formula & symmetry & method & result \\
\hline
IrCo2Al & P4/mmm & DFT-LDA & density of states within about 0.2 eV of the Fermi energy 1.306 states/eV per atom; mean Fermi velocity ⟨v_F⟩ 2.422 10⁵ m/s; spin polarization ratio near the Fermi energy 1.80 %; highest spin magnetic moment among all atomic sites 0.151 μB \\
Mo7CrN8 & Cm & PET-OMat-S (machine-learned potential) & min. optical phonon freq. at Γ (imag. as negative) -67.09 1/cm \\